| compound | case | functional | remark | Ir 4f7/2 binding energy (referenced to the Fermi level, calibrated to one measured line) [eV] | Ir 4f7/2 CLS relative to the substrate component [eV] | initial-state component of the Ir 4f7/2 binding energy shift with respect to the substrate line [eV] | core-hole screening contribution to the Ir 4f7/2 BE shift relative to the substrate signal [eV] |
|---|---|---|---|---|---|---|---|
| bare (111)-oriented iridium surface | surface Ir atom (bonded to 9 Ir, and to Si of the adsorbate; 0.1 Å above the adsorbate-free surface's top heavy atom) beside the adsorbed product of the step SiHMe3 → SiMe3* + H*, adsorbed at a surface density of 0.98 × 10¹⁴ per cm² | r2SCAN ΔSCF on r2SCAN+rVV10 geometries | its lab check passed, but had no case like this; the product may have lower forms | 60.33 | -0.48 | -0.64 | 0.16 |